Q: What does RPBE//rev-vdW-DF2 give for SiH$_2$F$_2$(ads) → SiHF$_2$(ads) + H(ads) on Si-terminated TaSi$_2$(10-12)?
A: The activation barrier from the adsorbed reactant is 0.11 eV and the energy of the transition state relative to the gas-phase reactant is -0.02 eV.

Task: estimate the rev-vdW-DF2 result for the CH$_3$CH$_2$CH$_3$* → CH$_3$CH$_2$CH$_2$* + H* step on the Si-terminated IrSi(011) slab (axes b < a < c) (remark: this method missed its lab check).
Answer: activation barrier from the adsorbed reactant 1.05 eV and energy of the transition state relative to the gas-phase reactant 0.70 eV